DFT results

compound	method	remark	thermodynamic threshold (T = 0 K) [eV]
gas-phase ion-pair formation e⁻ + Se(OH)(OiPr) → Se(OiPr)⁺ + OH⁻ + e⁻	r2SCAN-D4//ωB97X-D3(BJ)	not checked against measurements	9.41